[transition-state theory on rev-vdW-DF2//r2SCAN+rVV10] OH-terminated amorphous SiO₂ (4.1 OH nm⁻²), reaction O-H* + Mo(C6H6)2 → O-Mo(C6H6)(C6H6·H)* at a full inhibitor layer of (dimethylamino)trimethylsilane (bound by SiMe3(NMe2) + H* → SiC3H9* + C2H7N; 2.8 per nm²), 1.45 nm² slab cell, gas phase at 10 Pa (remark: not checked against measurements; a spectator ligand has slipped on or left its metal; one patch of a glass that a learned potential made; the slab has a lower form; with estimated vibrations): Arrhenius activation energy of the surface reaction starting from the adsorbed state at 250 °C = 3.35 eV, base-10 logarithm of the unimolecular rate constant from the adsorbed state in s⁻¹ at 250 °C = -20.2, log10 of the back-reaction rate constant in s⁻¹ at 250 °C = 3.6
[transition-state theory on optB88-vdW//r2SCAN+rVV10] OH-terminated amorphous Al₂O₃ (7.2 OH nm⁻²), reaction [C2H5O]* + Mo(cht)(CO)3 → [C2H5O]Mo(cht)(CO)2* + CO (Mo(cht)(CO)3 = tricarbonyl(cycloheptatriene)molybdenum) at a full inhibitor layer of ethanol (bound by EtOH + OH* → C2H5O* + H2O; 5.4 per nm²), 1.11 nm² slab cell, gas phase at 10 Pa (remark: not checked against measurements; a spectator ligand has slipped on or left its metal; an unconfirmed saddle; one patch of a glass that a learned potential made; the slab has a lower form; with estimated vibrations): Arrhenius activation energy of the surface reaction starting from the adsorbed state at 250 °C = 2.46 eV, base-10 logarithm of the unimolecular rate constant from the adsorbed state in s⁻¹ at 250 °C = -11.8, log10 of the back-reaction rate constant in s⁻¹ at 250 °C = 7.3, log10 of the reactive sticking probability at 250 °C = -22.6
[transition-state theory on r2SCAN+rVV10] clean C54-TiSi₂(001), reaction Ru(tmm)(CO)3 → Ru(tmm)(CO)2* + CO* (Ru(tmm)(CO)3 = tricarbonyl(trimethylenemethane)ruthenium) at a full inhibitor layer of pyridine (bound by pyridine → C5H4N* + H*; 3.8 per nm²), 1.57 nm² slab cell, gas phase at 10 Pa (remark: not checked against measurements; from a constrained structure, not a true saddle; the slab has a lower form; the top may be a constrained point on the way into the layer; with estimated vibrations): Arrhenius activation energy of the surface reaction starting from the adsorbed state at 250 °C = 2.42 eV, lg(A/s⁻¹) for the forward reaction of the adsorbed reactant, T = 250 °C = 11.4, base-10 logarithm of the unimolecular rate constant from the adsorbed state in s⁻¹ at 250 °C = -11.8, log10 of the back-reaction rate constant in s⁻¹ at 250 °C = -9.1, log10 of the reactive sticking probability at 250 °C = -23.8
[transition-state theory on r2SCAN+rVV10] clean Ru(0001), reaction AlMe3 → C3H8Al* + H* (by C-H scission; AlMe3 = trimethylaluminium) at a full inhibitor layer of bis(dimethylamino)dimethylsilane (bound by SiMe2(NMe2)2 → SiC6H17N2* + ½ H2; 1.9 per nm²), 1.57 nm² slab cell, gas phase at 10 Pa (remark: not checked against measurements; an unconfirmed saddle; other bonds change too; the inhibitors move aside, over an unknown barrier; with estimated vibrations): Arrhenius activation energy of the surface reaction starting from the adsorbed state at 250 °C = 0.15 eV, lg(A/s⁻¹) for the forward reaction of the adsorbed reactant, T = 250 °C = 13.1, base-10 logarithm of the unimolecular rate constant from the adsorbed state in s⁻¹ at 250 °C = 11.6, log10 of the back-reaction rate constant in s⁻¹ at 250 °C = 6.1, log10 of the reactive sticking probability at 250 °C = 0.0
[transition-state theory on rev-vdW-DF2//r2SCAN+rVV10] clean Cu(111), reaction [C6H4N3]* + Ru(tmm)(CO)3 → [C6H4N3]Ru(tmm)(CO)2* + CO (Ru(tmm)(CO)3 = tricarbonyl(trimethylenemethane)ruthenium) at a full inhibitor layer of benzotriazole (bound by benzotriazole → C6H4N3* + ½ H2; 4.7 per nm²), less one molecule per cell,, 1.48 nm² slab cell, gas phase at 10 Pa (remark: not checked against measurements; with estimated vibrations): Arrhenius activation energy of the surface reaction starting from the adsorbed state at 250 °C = 2.31 eV, base-10 logarithm of the unimolecular rate constant from the adsorbed state in s⁻¹ at 250 °C = -9.3, log10 of the back-reaction rate constant in s⁻¹ at 250 °C = 2.4, E_A (Arrhenius) for volatile product desorption at 250 °C = 0.74 eV, log10 of the rate coefficient for desorption of the gaseous product in s⁻¹ at 250 °C = 6.9, log10 of the reactive sticking probability at 250 °C = -23.4
[transition-state theory on rev-vdW-DF2//r2SCAN+rVV10] clean Mo(110), reaction MoO2Cl2 → MoO2Cl* + Cl* at a full inhibitor layer of ethanethiol (bound by EtSH → C2H5S* + ½ H2; 5.9 per nm²), less one molecule per cell,, 1.54 nm² slab cell, gas phase at 10 Pa (remark: not checked against measurements; from a constrained structure, not a true saddle; the adsorbed precursor is ionized, so this holds only at about one per cell; the rate leaves out the wait in a deeper state, so may be far too fast; the top may be a constrained point on the way into the layer; with estimated vibrations): Arrhenius activation energy of the surface reaction starting from the adsorbed state at 400 °C = 0.13 eV, base-10 logarithm of the unimolecular rate constant from the adsorbed state in s⁻¹ at 400 °C = 11.2
[transition-state theory on ωB97M-V//r2SCAN+rVV10] OH-terminated amorphous HfO₂ (6.7 OH nm⁻²), reaction O-H* + AlMe3 → O-AlMe2* + CH4 (AlMe3 = trimethylaluminium), 1.19 nm² slab cell, gas phase at 10 Pa (remark: r2SCAN+rVV10 missed its lab check on sticking probabilities; one patch of a glass that a learned potential made): Arrhenius activation energy of the surface reaction starting from the adsorbed state at 250 °C = 0.52 eV, base-10 logarithm of the unimolecular rate constant from the adsorbed state in s⁻¹ at 250 °C = 8.1, log10 of the back-reaction rate constant in s⁻¹ at 250 °C = -8.9, log10 of the reactive sticking probability at 250 °C = 0.0
[transition-state theory on r2SCAN+rVV10] bare W(110), reaction Hf(OtBu)4 → C16H35HfO4* + H* (by C-H scission; Hf(OtBu)4 = tetrakis(tert-butoxo)hafnium) at a full inhibitor layer of pyridine (bound by pyridine → C5H4N* + ½ H2; 4.7 per nm²), less one molecule per cell,, 1.48 nm² cell, gas at 10 Pa (remark: not checked against measurements; the inhibitors move aside, over an unknown barrier; with estimated vibrations): Arrhenius activation energy of the surface reaction starting from the adsorbed state at 250 °C = 1.16 eV, lg(A/s⁻¹) for the forward reaction of the adsorbed reactant, T = 250 °C = 9.7, base-10 logarithm of the unimolecular rate constant from the adsorbed state in s⁻¹ at 250 °C = -1.5, log10 of the back-reaction rate constant in s⁻¹ at 250 °C = 10.2, log10 of the reactive sticking probability at 250 °C = -9.9
[transition-state theory on ωB97M-V//r2SCAN+rVV10] a-Si₃N₄ with 4.3 NH₂/nm² and 4.3 NH/nm², reaction N-H* + HfI4 → N-HfI3* + HI, 1.16 nm² slab cell, gas phase at 10 Pa (remark: r2SCAN+rVV10 missed its lab check on sticking probabilities; includes a surface proton's move; its edge-sharing tetrahedra may be unusually reactive; one patch of a glass that a learned potential made; the slab has a lower form): Arrhenius activation energy of the surface reaction starting from the adsorbed state at 250 °C = 1.00 eV, base-10 logarithm of the unimolecular rate constant from the adsorbed state in s⁻¹ at 250 °C = 2.1
[transition-state theory on HSE06-D3(BJ)//r2SCAN+rVV10] H-terminated Si(110) (one H per top-layer Si atom), reaction Si-H* + PCl3 → Si-Cl* + PHCl2, 1.25 nm² slab cell, gas phase at 10 Pa (remark: r2SCAN+rVV10 missed its lab check on sticking probabilities): Arrhenius activation energy of the surface reaction starting from the adsorbed state at 250 °C = 1.85 eV, base-10 logarithm of the unimolecular rate constant from the adsorbed state in s⁻¹ at 250 °C = -5.8, log10 of the back-reaction rate constant in s⁻¹ at 250 °C = -11.6, log10 of the reactive sticking probability at 250 °C = -18.7
[transition-state theory on HSE06-D3(BJ)//r2SCAN+rVV10] native oxide of tungsten, modeled as amorphous WO₃ with 4.1 OH per nm², reaction O-H* + hexyne → O-(hexyne·H)* (hexyne = 3-hexyne), 1.46 nm² slab cell, gas phase at 10 Pa (remark: r2SCAN+rVV10 missed its lab check on sticking probabilities; one patch of a glass that a learned potential made): Arrhenius activation energy of the surface reaction starting from the adsorbed state at 250 °C = 0.84 eV, base-10 logarithm of the unimolecular rate constant from the adsorbed state in s⁻¹ at 250 °C = 4.1, log10 of the back-reaction rate constant in s⁻¹ at 250 °C = -4.1, log10 of the one-way (forward) rate per site in s⁻¹ at 250 °C, with no reverse reaction = -1.5
[transition-state theory on rev-vdW-DF2//r2SCAN+rVV10] bare TiN(100), reaction [C6H6N]* + MoOCl4 → Cl* + [C6H6N]MoOCl3 at a full inhibitor layer of aniline (bound by aniline → C6H6N* + ½ H2; 4.5 per nm²), 1.78 nm² cell, gas at 10 Pa (remark: not checked against measurements; an unconfirmed saddle; its electronic state is in doubt; other bonds change too; the adsorbed precursor is ionized, so this holds only at about one per cell; with estimated vibrations): Arrhenius activation energy of the surface reaction starting from the adsorbed state at 400 °C = 1.16 eV, base-10 logarithm of the unimolecular rate constant from the adsorbed state in s⁻¹ at 400 °C = 2.2
[transition-state theory on rev-vdW-DF2//r2SCAN+rVV10] Cu2O(100) with 5.6 bridging OH per nm² (a model of copper's native oxide), reaction O-H* + HfCl4 → O-HfCl3* + HCl at a full inhibitor layer of 3-hexyne (bound by hexyne + H* → C6H11*; 2.8 per nm²), less one molecule per cell,, 1.43 nm² cell, gas at 10 Pa (remark: not checked against measurements; an unconfirmed saddle; other bonds change too; with estimated vibrations): Arrhenius activation energy of the surface reaction starting from the adsorbed state at 250 °C = 0.12 eV, base-10 logarithm of the unimolecular rate constant from the adsorbed state in s⁻¹ at 250 °C = 12.0, log10 of the back-reaction rate constant in s⁻¹ at 250 °C = 11.7, log10 of the reactive sticking probability at 250 °C = 0.0